Computed values

bulk GaF3 in R-3c, etch reaction GaF3(s) + 3 H2O(g) → Ga(OH)3(g) + 3 HF(g) | ωB97M-V//r2SCAN+rVV10 (remark: only r2SCAN+rVV10 has a lab check's verdict) | overall energy of reaction per atom etched 3.40 eV
the reaction AlHCl2* → AlCl2* + H* on Al/Cu-terminated η2-CuAl(001) (axes b < c < a) | r2SCAN+rVV10//rev-vdW-DF2 (remark: the same calculation in rev-vdW-DF2 missed its lab check) | barrier height from the adsorbed reactant to the transition state 0.70 eV | saddle-point energy with respect to the gaseous reactant -1.53 eV
hydroxyl-terminated MgO(111) with 13.1 bridging OH groups per square nanometer, C atom (in C5H5MgO3; bonded to H, O and 2 C; one of 2 alike) of the adsorbed product of the step O-Mg(C5H5)* + O3 → O-Mg(C5H5O3)* (earlier: MgCp2 binds at O-H and loses Cp as CpH), at a coverage of 1.09/nm² | r2SCAN ΔSCF on r2SCAN+rVV10 geometries (remark: not checked against measurements; the product may have lower forms) | C 1s core-level shift (CLS) referenced to the C atom with H, 2 C and Mg neighbors in an isolated MgCp2 molecule -0.64 eV | ground-state (initial-state) contribution to the C 1s CLS relative to C bonded to H, 2 C and Mg in gas-phase MgCp2 -0.12 eV | final-state effect on the C 1s BE shift, referenced to C bonded to H, 2 C and Mg in the gas-phase MgCp2 molecule -0.52 eV
hexagonal GaN, beryllium–iron complex (Be_i–Fe_Ga), charge +1, spin 2, about Cs symmetry, nucleus: Fe with 4 N at 1.93 to 2.19 Å and 1 Be at 2.24 Å, part of the defect and with the most spin | r2SCAN on HSE06 geometries (remark: transition-metal guests' couplings missed their lab check; the orbital term is left out, and may be large) | isotropic component of the ⁵⁷Fe A tensor -2.24 MHz | axial component T of the ⁵⁷Fe hyperfine tensor (A∥ = a_iso + 2T) 4.92 MHz
vapor-phase ligand metathesis of NbH2F3 with AlH3 giving NbH3F2 and AlH2F | PW6B95-D3(BJ)//ωB97X-D3(BJ) (remark: not checked against measurements) | Δ_rH(298 K) -60.5 kJ mol⁻¹
wurtzite OZn in P63mc, No. 186, molybdenum incorporated on the zinc sublattice (Mo_Zn), charge +2, spin 1, about C3v symmetry, nucleus: O with 3 Zn at 2.03 Å and 1 Mo at 2.08 Å, 2.08 Å from the atom with the most spin | r2SCAN on HSE06 geometries (remark: in a test radical the isotropic part was over 25% off the all-electron value) | ¹⁷O isotropic hyperfine coupling constant -5.40 MHz | anisotropic ¹⁷O hyperfine coupling constant b (A∥ = a + 2b) 2.81 MHz
Ir adatom on Zr(0001) | DFT (PBEsol) (remark: the adatom is metastable, as it's lower once it enters or rearranges the surface) | energy change when the adatom swaps with a surface atom -0.312 eV
wurtzite AlN with Mg on 8.33% of the cation sites and Ti on 8.33% of the cation sites, (0001) film at -1% biaxial strain, one quasi-random Al40Mg4Ti4N48 cell, lowest unconstrained path found for polarization reversal in 48 formula units | DFT-LDA (remark: not checked against measurements) | ferroelectric switching barrier 84.5 meV per formula unit
InAlP2 (P-4m2) with Sn on 12.5% of the Al sites (1.4×10²¹ cm⁻³), ordered alloy, periodic array of neutral dopants, at the undoped r2SCAN lattice, no spin-orbit coupling | LAK on r2SCAN geometries (remark: not checked against measurements) | calculated mean energy of the majority-spin Sn s level in the gap above the valence band edge 2.05 eV | calculated lower edge of the majority-spin Sn s in-gap level relative to the valence band maximum 1.84 eV | calculated E_top(Sn s, majority spin, in gap) − E_VBM 2.16 eV | fractional occupation of the majority-spin Sn s level within the gap 99 % | Sn projection of the majority-spin Sn s-like in-gap band 30 %
Ga2O3 (amorphous), O atom (bonded to 3 Ga; 3.37 Å from the defect) at interstitial H (charge -1; as H on metal; nearest metals Ga at 1.6 Å, Ga at 2.3 Å, Ga at 3.0 Å, Ga at 3.1 Å and Ga at 3.2 Å) | r2SCAN meta-GGA (remark: such values missed their lab check; a learned potential made the glass; usually not the lowest form at this charge) | electric quadrupole coupling constant C_Q of the O-17 nucleus 4.18 MHz | η_Q 0.87
gas-phase reaction PtF6 + N2H4 → Pt(NH2NH)F5 + HF | ωB97X-D3(BJ) (remark: a species has a lower, rearranged form) | entropy of reaction at 298 K and 1 bar 16.0 J/(mol K) | ZPE correction to ΔH_rxn -11.0 kJ mol⁻¹
amorphous 5:1:6 indium-gallium-zinc oxide, O atom (bonded to 2 In and 2 Ga; to 1 In and 2 Ga without the defect; 2.52 Å from the defect) at an O vacancy with one H 2.7 Å away (charge -1; as H on metal; the missing O was bonded to 2 In and 2 Zn; the metals nearest to the vacant site are In at 1.7 Å, Zn at 1.9 Å, In at 2.0 Å, Zn at 2.7 Å and Ga at 3.6 Å) | HSE06 on r2SCAN geometries (remark: such values missed their lab check; a learned potential made the glass; it may ionize in a larger cell; metals trap two of the electrons, and in HSE06 such forms are almost never as stable as charge +1) | electric quadrupole coupling constant C_Q of the O-17 nucleus -3.24 MHz
monoclinic ZrO2 in P21/c, As on Zr's site, net spin 1 μB at charge -2 and 0 μB at charge -3 | r2SCAN meta-GGA (remark: one charge is never the lowest (negative U); the same atoms are lower as another defect; from an extrapolated curve; such barriers missed their lab check, and real ones can be far lower) | Marcus electron-capture barrier, q = -2 0.19 eV
the reaction MoCp2* → Mo(cyclo[CCHCHCHCH])(Cp)* + H* on Si-terminated hexagonal MoSi2(10-11) | RPBE//rev-vdW-DF2 (remark: this method puts whole depositions too far uphill; the surface itself rearranges) | ΔE_r (each adsorbed species calculated separately) -0.61 eV
amorphous In-Ga oxide (In:Ga = 1:2), O atom (bonded to 3 Ga; to 4 Ga without the defect; 1.68 Å from the defect) at an O vacancy (charge +2; the missing O was bonded to 3 Ga; nearest metals Ga at 1.9 Å, Ga at 2.2 Å, Ga at 2.6 Å, In at 2.8 Å and Ga at 3.1 Å) | HSE06 on r2SCAN geometries (remark: such values missed their lab check; a learned potential made the glass; includes a lasting rearrangement of the glass) | electric quadrupole coupling constant C_Q of the O-17 nucleus 6.14 MHz
polar orthorhombic (Pca21) Hf0.5Zr0.5O2 with Ba on 6.25% of the cation sites and compensating vacancies on 3.12% of the O sites, polar-phase (001) in-plane lattice, ε_∥ = 0%, this phase in its lowest-energy epitaxial orientation, single quasirandom Hf15Zr15Ba2O62 supercell | DFT-LDA (remark: not checked against measurements) | short lattice constant of the pseudocubic cell 4.992 angstrom | intermediate pseudo-cubic cell parameter 5.069 angstrom | pseudocubic long-axis length 5.240 angstrom
baddeleyite-type HfO2, lanthanum–carbon complex (La_Hf–C_O), at the O site with 3 Hf neighbors (average distance 2.08 Å), spin moment 2 μB in the +1 charge state and 1 μB in the 0 charge state, with the 0 charge state in a metastable structure | DD-r2SCAN (remark: it has rearranged away from the named sites; one charge is never the lowest (negative U)) | ε(+1/0) − E_v 3.57 eV | E_c − ε(+1/0) 3.01 eV
rutile (O2Ti), osmium incorporated on the titanium sublattice (Os_Ti), charge +1, spin 3/2, about D2h symmetry, nucleus: O with 1 Os at 1.96 Å and 2 Ti at 1.99 to 2.00 Å, 1.96 Å from the atom with the most spin, mean of 2 alike | DD-PBE0 on HSE06 geometries | ¹⁷O isotropic hyperfine coupling constant 0.21 MHz | anisotropic ¹⁷O hyperfine coupling constant b (A∥ = a + 2b) 2.57 MHz | quadrupolar coupling constant χ of oxygen-17 -3.88 MHz | atomic spin population (Voronoi partitioning) 0.102 electrons
oxidative attack of H2O2 on the Ge–Ge bond of the SiGe model cluster Ge(SiH3)2(OH)-GeH3 in aqueous solution, concerted oxidation with 3 additional explicit waters, etchant concentration 1 mol L⁻¹ | LC-ωPBE-D3(BJ)/SMD//B3LYP-D4 (remark: this method missed its lab check) | activation Gibbs energy ΔG‡ with respect to separated reactants, 2 Ge–O bonds forming as Ge–Ge and O–O bonds break, 25 °C 169.3 kJ mol⁻¹
aqueous oxidation of the Si-H bond of SiH2(CH3)-H (a cluster model of hydrogen-rich SiC or SiCO) by H2O2, concerted oxidation with 3 additional explicit waters, etchant concentration 1 mol L⁻¹ | LC-ωPBE-D3(BJ)/SMD//B3LYP-D4 (remark: this method missed its lab check; the change with temperature is unreliable) | log10 of the Eyring rate constant per bond (s⁻¹) at 80 °C and 1 M etchant -12.4
regular Si–O bond near the m-HfO2(001)/a-SiO2 interface, 0.6 Å into the amorphous SiO2 from interface 2, total charge 0, reaction: Si-O + H2 → Si-H + H-O | HSE06 hybrid DFT (remark: one path at one site in one model; the bonds that change differ from those named; not checked against measurements) | E_a,fwd 3.01 eV | E_TS − E_FS 0.98 eV | energy of reaction (final minus initial state) 2.03 eV
amorphous InGaZnO4 quenched at 3 K/ps, O atom (bonded to 2 In, 1 Ga and 1 Zn; to 1 In, 1 Ga and 1 Zn without the defect; 3.91 Å from the defect) at an O vacancy holding one H (charge -1; as H on metal; the missing O was bonded to 2 In and 1 Zn; nearest metals In at 1.8 Å, In at 1.9 Å, Zn at 2.2 Å, Ga at 3.3 Å and Zn at 3.5 Å) | r2SCAN meta-GGA (remark: such values missed their lab check; a learned potential made the glass; it may ionize in a larger cell; metals trap two of the electrons, and in HSE06 such forms are almost never as stable as charge +1) | electric quadrupole coupling constant C_Q of the O-17 nucleus 2.63 MHz | η_Q 0.68
Q³ α-cristobalite SiO2(101) surface (4.9 SiOH nm⁻²), band of the skeletal bend at CH bonded to two C and Ru (mixed with the antisymmetric Ru-C stretch of CH bonded to two C and Ru; the lower in wavenumber of 2 such; 2 modes per cell) at the reacting site before the step O-Ru(C5H5)* + H2O + H2O → O-Ru(OH)* + CpH + H2O (earlier: RuCp2 binds at O-H and loses Cp as CpH), cell area 1.6 nm² | DFT (PBEsol) (remark: not checked against measurements; rough, from few k-points) | infrared intensity per cell, sum of the two in-plane polarizations 1.2 km/mol
otherwise adsorbate-free Ge(001)-(2×1), reaction SnH2* → SnH* + H* (decomposition of an adsorbed fragment; the group's H moves to a surface Ge atom that is two bonds from its site) bridging the two atoms of one dimer (Ge and Ge), 2.56 nm² surface cell | transition-state theory on r2SCAN+rVV10 (remark: this method missed its lab check on barriers) | log10(k/s⁻¹) at 300 °C 8.7 | log10(k/s⁻¹) at 400 °C 9.2 | log10(k/s⁻¹) at 500 °C 9.6
V_O near the a-La2O3/a-SiO2 interface, site in the amorphous SiO2 film, 5.8 Å off interface 2, CN = 2 (Si) | HSE06 hybrid DFT (remark: one site in one model; a metastable level; includes a wider rearrangement of the stack; not converged with the cell's size; an unsure charge correction; this method missed its lab check; includes rebonding) | energy of the vertical +1 → +2 charge transition level measured from the valence band edge of amorphous La2O3 0.12 eV | reorganization energy in the final charge state, q = +1 → +2 4.42 eV | mass-weighted displacement ΔQ between charge states +2 and +1 29.3 amu^½ Å
3C-CSi in F-43m, No. 216, vacancy–aluminum complex (V_Si–Al_Si), in the lowest-energy configuration along its migration path | DFT (PBEsol) (remark: the pair may not be bound; not checked against measurements) | min eig(P_ij), elastic dipole tensor, q = -1, E_F − E_VBM = 0 (positive for expansion) -18.5 eV | intermediate principal value of the force dipole tensor (elastic dipole, positive for dilation of the crystal) in the -1 charge state, E_F at the valence band top -18.4 eV | largest principal value of the elastic dipole tensor in charge state -1 with the Fermi level at the VBM (positive for lattice expansion) 9.9 eV
amorphous 1:1:2 indium-gallium-zinc oxide, Ga atom (with a share of the trapped electrons; neighbours O at 1.87, 1.93 and 2.00 Å; nearest metal In at 2.74 Å; 2.22 Å from the defect) at an O vacancy holding one H (charge -1; as H on metal; the missing O was bonded to 1 In, 1 Ga and 2 Zn; nearest metals In at 2.0 Å, Zn at 2.0 Å, Zn at 2.1 Å, Ga at 2.2 Å and Zn at 3.4 Å) | r2SCAN meta-GGA (remark: not checked against measurements; a learned potential made the glass; metals trap two of the electrons, and in HSE06 such forms are almost never as stable as charge +1; without the cell's charged background, about 0.2 eV higher per unit of positive charge; with the core hole its sign may differ) | initial-state gallium 1s core-electron binding energy minus its mean value in the film without defects 0.46 eV | initial-state Ga 1s core-level binding energy shift relative to the same atom in the defect-free structure 0.04 eV
amorphous In-Ga-Zn oxide (In:Ga:Zn = 3:1:1), In atom (bonded to 6 O; 3.95 Å from the defect) at an O vacancy with one H 2.7 Å away (charge -1; as H on metal; the missing O was bonded to 2 In and 1 Ga; the metals nearest to the vacant site are In at 1.5 Å, Ga at 1.7 Å, In at 2.9 Å, Zn at 3.2 Å and In at 3.3 Å) | r2SCAN meta-GGA (remark: not checked against measurements; a learned potential made the glass; metals trap two of the electrons, and in HSE06 such forms are almost never as stable as charge +1; includes a lasting rearrangement of the glass; without the cell's charged background, about 0.2 eV higher per unit of positive charge; with the core hole its sign may differ) | initial-state indium 1s core-electron binding energy minus its mean value in the film without defects 0.39 eV | initial-state In 1s core-level binding energy shift relative to the same atom in the defect-free structure -0.06 eV
N_O near the Al2O3/Al0.25Ga0.75N(0001) interface, 1.7 Å into amorphous Al2O3 from interface 2 (N face, (000-1), of Al0.25Ga0.75N), site bonded to 3 Al | HSE06 hybrid DFT (remark: one site in one model; the defect moves or rebonds away from this site) | net magnetic moment (spin only) in charge state -1 0.00 μB | length of the shortest bond formed by the N atom, with H, charge state -1 1.026 angstrom | IAO partial charge on N (charge state -1) -1.00 e
dissociation of NbCl5(OH2) into NbCl4(OH2) and Cl in the gas phase | CCSD(T)//ωB97X-D3(BJ) (remark: not checked against measurements) | 0 K bond dissociation energy 2.88 eV
gaseous PdCp2, name: bis(cyclopentadienyl)palladium | B2GP-PLYP-D3(BJ)//ωB97X-D3(BJ) (remark: a ground state's spin is unsure) | electronic energy of the singlet state with respect to the triplet state -0.18 eV
A-La2O3, germanium–germanium complex (Ge_La–Ge_La), charge -1, spin 1/2, about C1 symmetry, nucleus: Ge with 3 O at 1.93 to 1.97 Å, part of the defect, 4.18 Å from the atom with the most spin | PBEsol on HSE06 geometries (remark: this charge is never the stable one; the isotropic part lacks core polarization) | isotropic ⁷³Ge hyperfine constant -1.00 MHz | uniaxial part (A∥ − A_iso)/2 of the Ge-73 hyperfine tensor -0.04 MHz